## Fe₆Co₂NiPd₃ (C2/m)
PET-OMat-S (machine-learned potential) results
average volume per atom: 12.6 A^3/atom